Computed values

[the Bethe-Salpeter equation (on r2SCAN's bands)] CsHg2ScCl6 (C2/m): binding energy of the lowest singlet exciton by the Bethe-Salpeter equation = 0.522 eV, height of the first bright exciton above the lowest singlet = 0.000 meV, total oscillator strength of the first bright exciton = 2.11 per nm³, best-polarised oscillator strength of the first bright exciton = 6.3 per nm³, height of the lowest singlet exciton above the lowest triplet = 585.5 meV
[the Bethe-Salpeter equation (on r2SCAN's bands)] NHF6 (I-4m2): binding energy of the lowest singlet exciton by the Bethe-Salpeter equation = 2.776 eV
[the Bethe-Salpeter equation (on r2SCAN's bands)] CaCrO4 (I4_1/amd, no. 141): binding energy of the lowest singlet exciton by the Bethe-Salpeter equation = 2.035 eV, height of the first bright exciton above the lowest singlet = 528 meV, separation of the lowest singlet from the first that isn't dark = 528 meV, total oscillator strength of the first bright exciton = 0.27 per nm³, best-polarised oscillator strength of the first bright exciton = 0.8 per nm³, height of the lowest singlet exciton above the lowest triplet = 432.2 meV
[the Bethe-Salpeter equation (on r2SCAN's bands)] K2PtH2 (Fddd, no. 70), gap: G0W0: binding energy of the lowest singlet exciton by the Bethe-Salpeter equation = 0.348 eV, separation of the first bright exciton from the lowest singlet = 0.000 meV, separation of the lowest singlet from the first that isn't dark = 0.000 meV, total oscillator strength of the first bright exciton = 0.59 per nm³, best-polarised oscillator strength of the first bright exciton = 1.8 per nm³
[the Bethe-Salpeter equation (on r2SCAN's bands)] NaTl2ScF6 (Fm-3m): binding energy of the lowest singlet exciton by the Bethe-Salpeter equation = 0.684 eV, height of the first bright exciton above the lowest singlet = 0.000 meV, total oscillator strength of the first bright exciton = 11.01 per nm³, best-polarised oscillator strength of the first bright exciton = 11.0 per nm³
[the Bethe-Salpeter equation (on r2SCAN's bands)] Cs2Cu2TiSe4 (P4_2/mcm, no. 132): binding energy of the lowest singlet exciton by the Bethe-Salpeter equation = 0.451 eV, separation of the lowest singlet from the first that isn't dark = 0.000 meV, height of the lowest singlet exciton above the lowest triplet = 164.5 meV
[the Bethe-Salpeter equation (on r2SCAN's bands)] HgF2 (P4/nmm, no. 129): binding energy of the lowest singlet exciton by the Bethe-Salpeter equation = 0.384 eV, height of the first bright exciton above the lowest singlet = 287 meV
[the Bethe-Salpeter equation (on r2SCAN's bands)] KCoTiO4 (P21/m): binding energy of the lowest singlet exciton by the Bethe-Salpeter equation = 1.332 eV, height of the first bright exciton above the lowest singlet = 811 meV, separation of the lowest singlet from the first that isn't dark = 811 meV, total oscillator strength of the first bright exciton = 0.31 per nm³, best-polarised oscillator strength of the first bright exciton = 0.9 per nm³, height of the lowest singlet exciton above the lowest triplet = 635.3 meV